orthorhombic Cu5Tl2Te5 (No. 63), (010) surface plane, slab: large by r2SCAN → DFT-r2SCAN adsorption energy of atomic hydrogen 0.71 eV
Zn6Al10B (R3m), (0001) surface, slab: large by r2SCAN → DFT-r2SCAN adsorption energy of atomic hydrogen 0.14 eV, DFT-r2SCAN adsorption energy of atomic nitrogen -1.25 eV, r2SCAN-calculated ΔΔE_ads(H − N) 1.40 eV
monoclinic Sn3Ga16Zn5Sb24 (No. 3), (001) surface plane, slab: large by r2SCAN → DFT-r2SCAN adsorption energy of atomic hydrogen 0.01 eV, DFT-r2SCAN adsorption energy of atomic oxygen 0.59 eV, r2SCAN-calculated ΔΔE_ads(H − O) -0.58 eV
orthorhombic CuAsTe (No. 62), (010) surface plane, slab: large by r2SCAN → DFT-r2SCAN adsorption energy of atomic hydrogen -0.28 eV, DFT-r2SCAN adsorption energy of atomic chlorine -0.41 eV, r2SCAN-calculated ΔΔE_ads(H − Cl) 0.13 eV
orthorhombic Mo2V2Ti12N15 (No. 71), (001) surface plane, slab: large by r2SCAN → DFT-r2SCAN adsorption energy of atomic hydrogen -0.65 eV, DFT-r2SCAN adsorption energy of atomic nitrogen -2.05 eV, r2SCAN-calculated ΔΔE_ads(H − N) 1.41 eV
orthorhombic Pd4CsAs2 (No. 65), (010) surface plane, slab: large by r2SCAN → DFT-r2SCAN adsorption energy of atomic hydrogen 0.14 eV, ΔE_ads(CO) at the r²SCAN level -0.30 eV, difference in adsorption energy (H minus CO) at the r2SCAN level 0.44 eV
alpha-WB (I41/amd), (112) surface by r2SCAN → DFT-r2SCAN adsorption energy of atomic hydrogen -0.21 eV, ΔE_ads(NH2) at the r²SCAN level -0.65 eV, difference in adsorption energy (H minus NH2) at the r2SCAN level 0.44 eV
triclinic Zr6Ge2Si9P (No. 2), (001) surface plane, slab: large by r2SCAN → DFT-r2SCAN adsorption energy of atomic hydrogen -0.56 eV, DFT-r2SCAN adsorption energy of atomic sulfur -1.18 eV, r2SCAN-calculated ΔΔE_ads(H − S) 0.62 eV
Sc2Zr17Cu6Ga3Si25S4 (Amm2), (001) surface by r2SCAN → DFT-r2SCAN adsorption energy of atomic hydrogen -0.06 eV, ΔE_ads(CO) at the r²SCAN level -0.52 eV, difference in adsorption energy (H minus CO) at the r2SCAN level 0.47 eV
orthorhombic In20Nb7Zr (No. 38) by r2SCAN → DFT-r2SCAN adsorption energy of atomic hydrogen -0.30 eV
Ir10Cu2Au16Be12Cd2Al3 (Cm), (010) surface by r2SCAN → DFT-r2SCAN adsorption energy of atomic hydrogen -0.03 eV, DFT-r2SCAN adsorption energy of atomic oxygen 1.23 eV, r2SCAN-calculated ΔΔE_ads(H − O) -1.27 eV
orthorhombic CuTiGe (No. 62), (210) surface plane, slab: large by r2SCAN → DFT-r2SCAN adsorption energy of atomic hydrogen -0.63 eV
tetragonal Ti2CN (No. 129), (110) surface plane, slab: large by r2SCAN → DFT-r2SCAN adsorption energy of atomic hydrogen 0.02 eV
orthorhombic SnNi3Ge2 (No. 71), (010) surface plane, slab: large by r2SCAN → DFT-r2SCAN adsorption energy of atomic hydrogen -0.48 eV, DFT-r2SCAN adsorption energy of atomic chlorine -0.88 eV, r2SCAN-calculated ΔΔE_ads(H − Cl) 0.39 eV
monoclinic Pd7Ni3 (No. 12), (11-2) surface plane by r2SCAN → DFT-r2SCAN adsorption energy of atomic hydrogen -0.50 eV, DFT-r2SCAN adsorption energy of atomic oxygen 0.48 eV, r2SCAN-calculated ΔΔE_ads(H − O) -0.98 eV
rhombohedral Ni3S8 (No. 148), (10-11) surface plane, slab: large by r2SCAN → DFT-r2SCAN adsorption energy of atomic hydrogen -0.40 eV, ΔE_ads(OOH) at the r²SCAN level 4.11 eV, difference in adsorption energy (H minus OOH) at the r2SCAN level -4.51 eV
tetragonal WGeSi (No. 129), (001) surface plane, slab: large by r2SCAN → DFT-r2SCAN adsorption energy of atomic hydrogen -0.22 eV, DFT-r2SCAN adsorption energy of atomic chlorine -0.84 eV, r2SCAN-calculated ΔΔE_ads(H − Cl) 0.62 eV
MgTi2N3 (Immm), (130) surface, slab: large by r2SCAN → DFT-r2SCAN adsorption energy of atomic hydrogen 0.27 eV
tetragonal GaPd2Mg (No. 139), (114) surface plane, slab: large by r2SCAN → DFT-r2SCAN adsorption energy of atomic hydrogen -0.40 eV, ΔE_ads(CO) at the r²SCAN level -0.84 eV, difference in adsorption energy (H minus CO) at the r2SCAN level 0.44 eV
CuTe (F-43m), (110) surface, slab: large by r2SCAN → DFT-r2SCAN adsorption energy of atomic hydrogen 0.26 eV, ΔE_ads(CO) at the r²SCAN level -0.49 eV, difference in adsorption energy (H minus CO) at the r2SCAN level 0.74 eV
tetragonal NiFeSi4 (No. 123), (001) surface plane by r2SCAN → DFT-r2SCAN adsorption energy of atomic hydrogen -0.05 eV, DFT-r2SCAN adsorption energy of atomic sulfur -0.88 eV, r2SCAN-calculated ΔΔE_ads(H − S) 0.83 eV